DFT results

formula; space group; system; functional; result
4H-SiC; P6_3mc; (C_Si–P_Si) defect complex, 4H polytype, charge +1, C1 symmetry, local vibrational mode: the 6th highest of 7, mostly of atoms other than the defect's C and P, in a phonon gap; r2SCAN; "mode KE fraction on C at 1.68 Å from the defect C (maximum over 2 such atoms) 0.35; squared amplitude of the mode's normalized mass-weighted eigenvector on one C atom 1.72 Å from the defect's C 0.10; mode KE fraction on a C neighbor at 1.68 Å from the defect C (lower value of 2 such neighbors) 0.08; fraction of the mode's kinetic energy localized on the defect's C atom 0.08; squared amplitude of the mode's normalized mass-weighted eigenvector on one C atom 1.67 Å from the defect's C 0.06; fractional contribution to the mode kinetic energy from a C neighbour 1.84 Å away from the P of the defect 0.06"
baddeleyite-type HfO2; -; (Si_Hf–H_i) defect complex, charge -1, C1 symmetry, local vibrational mode: the 5th highest of 6, a bend or wag of H across its bond to Si; r2SCAN; "fraction of the mode's kinetic energy localized on the defect's H atom 0.48; fraction of the mode's kinetic energy on one O atom 1.63 Å from the defect Si atom 0.23; fraction of the mode's kinetic energy localized on the defect's Si atom 0.08; fraction of the mode's kinetic energy on one O atom 1.66 Å from the defect Si atom 0.08; fraction of the mode's kinetic energy on one O atom 1.64 Å from the defect Si atom 0.07"